DFT results

r2SCAN run on OsOF₃ [P2₁2₁2₁] finished: hole effective mass along [010] = 0.30 m₀, c-axis hole effective mass = 9.4 m₀
r2SCAN shifted to the HSE06 gap run on NaLiCu₂F₈ [I422] finished: ordinary refractive index at 589 nm = 1.65, real part of the refractive index for E ∥ c at 589 nm = 1.81
r2SCAN run on Ti2MnRh2CuGa2 [P-4m2] finished: stiffness coefficient c11 = 326 GPa, stiffness coefficient c12 = 111 GPa, stiffness coefficient c13 = 156 GPa, stiffness coefficient c33 = 268 GPa, stiffness coefficient c44 = 111 GPa, stiffness coefficient c66 = 71.5 GPa
r2SCAN+rVV10 run on C₁₃H₁₂O₅ [P2₁] finished: electron occupation of the 2p subshell per carbon atom = 2.7, centre of gravity of the occupied C 2p states with respect to the top of the valence band = -4.55 eV, electron occupation of the 1s subshell per hydrogen atom = 0.7, centre of gravity of the occupied H 1s states with respect to the top of the valence band = -5.35 eV, electron occupation of the 2p subshell per oxygen atom = 4.5, centre of gravity of the occupied O 2p states with respect to the top of the valence band = -3.65 eV